carbon interstitial (C_i) in the vicinity of the Al2O3–4H-SiC(0001) interface, 2.8 Å into the amorphous Al2O3 from interface 1, the Si face, (0001), of 4H-SiC against Al2O3, bonded to 1 Al + 2 O at charge +2, bonded to 2 Al + 1 H + 1 O at charge -2, Fermi level at the VBM of 4H-SiC, against graphite by HISS (remark: one site in one model; its rebonding leaves an atom further out short of a bond; the defect moves or rebonds away from this site; not checked against measurements) => formation energy (charge 0) 4.01 eV, formation energy (charge -1) 6.22 eV, formation energy (charge -2) 9.38 eV
Al(N(CH3)3) adsorbed on Al-terminated Ni2Al3(10-11) by r2SCAN+rVV10//rev-vdW-DF2 (remark: the same calculation in rev-vdW-DF2 missed its lab check) => formation energy (against Al(s), CH4(g), NH3(g) and H2(g)) 1.80 eV
near-interface C_Si defect in SiO2/4H-SiC(11-20), 2.1 Å into the amorphous SiO2 from interface 2, at a site bonded to 4 O, Fermi level at the VBM of 4H-SiC, against graphite and Si by HSE (remark: one site in one model; includes a wider rearrangement of the stack; its rebonding leaves an atom further out short of a bond; involves a charge that breaks a bond of the interface's own; not converged with the cell's size; its depth differs with its charge; not checked against measurements) => formation energy (charge -2) 11.19 eV
PtO(cod) adsorbed on Pt(111), cod: 1,5-cyclooctadiene by optB88-vdW//rev-vdW-DF2 (remark: the same calculation in rev-vdW-DF2 missed its lab check) => formation energy (against Pt(s), CH4(g), H2O(g) and H2(g)) 7.47 eV
NH2NH adsorbed on O-precovered Ru(10-15) with 8.9 O atoms per nm², simulation cell of 1.35 nm² in the surface plane by rev-vdW-DF2 (remark: this method missed its lab check on clean surfaces; the layer rearranges into a higher form than its reference, and a lower one may exist; the search may have missed a lower arrangement of the layer) => formation energy (against NH3(g) and H2(g)) 0.49 eV, change in adsorption energy from the clean surface (positive if weaker) 0.56 eV
interstitial O near the interface of SiO2 on Si0.5Ge0.5(001) strained to Si, 8.6 Å into the Si0.5Ge0.5 from interface 1, bonded to 2 Si at charge 0, Fermi level at the VBM of Si0.5Ge0.5, against O2 molecules by HSE (remark: one site in one model; not converged with the cell's size; not checked against measurements) => formation energy (charge 0) -2.86 eV
interstitial H in amorphous In-Ta oxide (In:Ta = 5:1), mean over 4 sites with 2 In around the site, Fermi level at the conduction band minimum, against ½H2 by HSE (remark: a learned potential made the glass; not checked against measurements; single trapped electrons weren't searched, and may be lower in hybrids) => formation energy (charge -1, counting only the hydride at -1) 0.93 eV
interstitial Ga near the interface of amorphous HfO2 on amorphous InGaZn4O7, 0.1 Å into the amorphous HfO2 from interface 2, bonded to 5 O at charge +3, bonded to 5 O at charge +1, Fermi level at the VBM of amorphous InGaZn4O7, against α-Ga by HSE (remark: one site in one model; a hybrid's energy for a metal is a doubtful reference; not checked against measurements) => formation energy (charge +3) -8.95 eV, formation energy (charge +2) -4.83 eV, formation energy (charge +1) -2.72 eV
H_i near the a-ZrO2/a-Al2O3 interface, 1.4 Å from interface 2 in a-Al2O3, bonded to 1 O for q = +1 and to 1 Zr for q = -1, E_F at the VBM of a-ZrO2, relative to H2 molecules by r²SCAN (remark: one site in one model; the H stays a proton, with its electrons on the stack's own atoms; not checked against measurements) => formation energy (charge 0) 1.46 eV
V_N defect in the vicinity of the interface between hBN and the WSe2 monolayer, 1.9 Å into the h-BN from interface 1, at a site bonded to 3 B, Fermi level at the VBM of monolayer WSe2, against N2 molecules by HSE06+D3(BJ) (remark: one site in one model; includes a wider rearrangement of the stack; not converged with the cell's size; not checked against measurements) => formation energy (charge +1) 6.51 eV, formation energy (charge 0) 8.18 eV, formation energy (charge -1) 10.42 eV
Cl-doped amorphous Ga-Zn-O (one Cl_O, Ga:Zn = 2:1), mean over sites, Fermi level at the conduction band minimum, against ½Cl2 and ½O2 by DD-PBE0 (remark: a learned potential made the glass; not checked against measurements) => formation energy (charge +1) 3.11 eV
N-doped amorphous Ga-Zn-O (one N_O, Ga:Zn = 1:1), O site with bonds to Ga (1.86, 1.87 Å) and Zn (1.93 Å) before defect formation, ε_F at the CBM, μ = ½E(N2) and ½E(O2) by DD-PBE0 (remark: a learned potential made the glass; not checked against measurements, and a related check on crystals missed; one site in one model) => formation energy (charge +1) 7.26 eV, formation energy (charge -1) 2.83 eV
interstitial F near the interface of amorphous Al2O3 on amorphous InGaZnO4, 6.3 Å into the amorphous InGaZnO4 from interface 2, bonded to 2 In at charge +1, bonded to 2 In + 1 Zn at charge -1, Fermi level at the VBM of amorphous InGaZnO4, against F2 molecules by HSE (remark: one site in one model; not checked against measurements) => formation energy (charge +1) -2.85 eV, formation energy (charge 0) -0.88 eV
SiH2Cl adsorbed on Si-terminated CoSi2(111) precovered with 3.6 CO per nm², 1.12 nm² cell by RPBE//rev-vdW-DF2 (remark: the same calculation in rev-vdW-DF2 missed its lab check on clean surfaces) => formation energy (against SiH4(g), HCl(g) and H2(g)) -0.61 eV, change in adsorption energy from the clean surface (positive if weaker) 0.48 eV
CCCC(CF3)O adsorbed on Al/Cu-terminated θ-CuAl2(101) by RPBE//rev-vdW-DF2 (remark: the same calculation in rev-vdW-DF2 missed its lab check; the surface itself rearranges) => formation energy (against CH4(g), H2O(g), HF(g) and H2(g)) 10.73 eV
V_N defect in the interface region of Si3N4 on GaN(1-100), in a-Si3N4, 3.5 Å from interface 2, site bonded to 3 Si, E_F at the GaN VBM, referenced to molecular N2 by r²SCAN (remark: one site in one model; not checked against measurements) => formation energy (charge +1) 1.96 eV, formation energy (charge 0) 4.87 eV
O monovacancy near the interface of Al2O3-capped, In-terminated InP(001), 3.5 Å into the amorphous Al2O3 from interface 1, the upper cation-terminated (001) face of InP against Al2O3, at a site bonded to 3 Al, Fermi level at the VBM of InP, against O2 molecules by HSE (remark: one site in one model; includes a wider rearrangement of the stack; a lower structure may be missing; not checked against measurements) => formation energy (charge +2) 3.33 eV
H interstitial in 3:1:2 (In:W:Zn) amorphous In-W-Zn oxide, mean over 7 sites with 1 In + 1 Zn around the site, Fermi level at the conduction band minimum, against ½H2 by HSE (remark: a learned potential made the glass; not checked against measurements; single trapped electrons weren't searched, and may be lower in hybrids) => formation energy (charge -1, counting only the hydride at -1) 0.21 eV
CH3N(CH2)CH2CH2N(CH3)CH3 adsorbed on the Al-terminated NiAl(100) surface by r2SCAN+rVV10//rev-vdW-DF2 (remark: the same calculation in rev-vdW-DF2 missed its lab check) => formation energy (against CH4(g), NH3(g) and H2(g)) 4.47 eV
SiH3SiHSiH3 adsorbed on Si-terminated tetragonal WSi2(112) precovered with 4.0 N(CH3)2 per nm², 1.24 nm² cell by rev-vdW-DF2 (remark: this method missed its lab check on clean surfaces) => formation energy (against SiH4(g) and H2(g)) -0.10 eV, change in adsorption energy from the clean surface (positive if weaker) 1.03 eV
OH* on Ir(111) with C5H5 preadsorbed at 1.9 nm⁻², simulation cell of 1.61 nm² in the surface plane by RPBE//rev-vdW-DF2 (remark: the same calculation in rev-vdW-DF2 missed its lab check on clean surfaces; the layer has a lower arrangement that the search missed) => formation energy (against H2O(g) and H2(g)) 0.60 eV
Ge on Hf's site near the interface of monoclinic HfO2(001) on amorphous SiO2, 0.5 Å into the monoclinic HfO2 from interface 2, at a site bonded to 7 O, Fermi level at the VBM of monoclinic HfO2, against Ge and hcp Hf by HISS (remark: one site in one model; includes a wider rearrangement of the stack; a hybrid's energy for a metal is a doubtful reference; not checked against measurements) => formation energy (charge +1) 5.30 eV
Ir(CO) adsorbed on Si-terminated IrSi(011) (b < a < c) precovered with 15.3 Si nm⁻², simulation cell of 1.57 nm² in the surface plane by optB88-vdW//rev-vdW-DF2 (remark: the same calculation in rev-vdW-DF2 missed its lab check on clean surfaces; the surface itself rearranges; the layer rearranges into a lower form than its reference; an adsorbed state may be short-lived; the layer is metastable) => formation energy (against Ir(s), CH4(g), H2O(g) and H2(g)) 0.14 eV, change in adsorption energy from the clean surface (positive if weaker) -1.21 eV
near-interface Ga vacancy, HfO2 on (0001) GaN, 6.1 Å inside GaN from interface 1 (GaN Ga face (0001) against HfO2), bonded to 4 N, E_F at the top of the GaN valence band, μ_Ga = μ(α-Ga) by r²SCAN (remark: one site in one model; not checked against measurements) => formation energy (charge 0) 7.45 eV, formation energy (charge -1) 8.38 eV
an Al vacancy near the interface of SiO2 on the polar faces of Al0.25Ga0.75N, 3.9 Å into the Al0.25Ga0.75N from interface 2, the N face, (000-1), of Al0.25Ga0.75N against SiO2, at a site bonded to 4 N, Fermi level at the VBM of Al0.25Ga0.75N, against fcc Al by HISS (remark: one site in one model; a broken-symmetry spin state; a hybrid's energy for a metal is a doubtful reference; not checked against measurements) => formation energy (charge +1) 8.49 eV
Ga vacancy near the SiO2/GaN interface, polar faces, 6.0 Å inside GaN from interface 1 (GaN Ga face (0001) against SiO2), bonded to 4 N, E_F at the top of the GaN valence band, μ_Ga = μ(α-Ga) by HSE (remark: one site in one model; the defect moves or rebonds away from this site; a hybrid's energy for a metal is a doubtful reference; not checked against measurements) => formation energy (charge +2) 5.71 eV, formation energy (charge +1) 6.77 eV
atomic Cu adsorbed on Al/Cu-terminated η2-CuAl(001) (axes b < c < a) by RPBE//rev-vdW-DF2 (remark: the same calculation in rev-vdW-DF2 missed its lab check) => formation energy (against Cu(s)) 0.47 eV
near-interface W vacancy in the amorphous HfO2/monolayer WSe2 stack, 3.2 Å into the monolayer WSe2 from interface 2, at a site bonded to 6 Se, Fermi level at the VBM of monolayer WSe2, against bcc W by HISS (remark: one site in one model; a hybrid's energy for a metal is a doubtful reference; not checked against measurements) => formation energy (charge +1) 5.93 eV, formation energy (charge 0) 5.84 eV
adsorbed cyclic CCHCHCHCH on the Ti5Si3(0001) surface exposing both Si and Ti by r2SCAN+rVV10//rev-vdW-DF2 (remark: the same calculation in rev-vdW-DF2 missed its lab check; run without spin, with rev-vdW-DF2's change with spin added; the program warned about an electronic state) => formation energy (against CH4(g) and H2(g)) 4.87 eV
Cl on O's site in amorphous In-Ga-Zn oxide (In:Ga:Zn = 1:1:2), at an O site originally bonded to Zn at 1.98 Å, In at 2.11 Å, Zn at 2.13 Å, In at 2.21 Å, Fermi level at the conduction band minimum, against ½Cl2 and ½O2 by HSE (remark: a learned potential made the glass; not checked against measurements; one site in one model; includes a lasting rearrangement of the glass) => formation energy (charge +1) 1.81 eV
CH2C(O)CHC(CH2)O adsorbed on Rh(100) by r2SCAN+rVV10//rev-vdW-DF2 (remark: the same calculation in rev-vdW-DF2 missed its lab check) => formation energy (against CH4(g), H2O(g) and H2(g)) 4.12 eV
H_O (one H on an O site) in amorphous Al-Sn-Zn oxide with Al:Sn:Zn = 1:2:4, mean over sites, Fermi level at the conduction band minimum, against ½O2 and ½H2 by HSE (remark: a learned potential made the glass; not checked against measurements) => formation energy (charge +1) 2.95 eV